a-Ti$_{23.8}$Ge$_{6.5}$La$_{3.7}$O$_{66}$ | r2SCAN with HSE06's shift (remark: a learned potential made the glass) | calculated optical band gap (Tauc): 4.17 eV | index of refraction at 633 nm: 2.219
amorphous germanium-antimony-selenium-sulfur (17 at.% Ge, 23 at.% Sb, 40 at.% Se and 20 at.% S) | r2SCAN with HSE06's shift (remark: a learned potential made the glass; this method failed a lab check: Tauc gap, between like materials) | calculated optical band gap (Tauc): 1.47 eV
amorphous Si54La35Ti11 oxide | r2SCAN with HSE06's shift (remark: a learned potential made the glass) | calculated optical band gap (Tauc): 4.91 eV | index of refraction at 633 nm: 1.797
amorphous Ge35Sb32S33 | r2SCAN with HSE06's shift (remark: a learned potential made the glass; this method failed a lab check: Tauc gap, between like materials) | calculated optical band gap (Tauc): 0.548 eV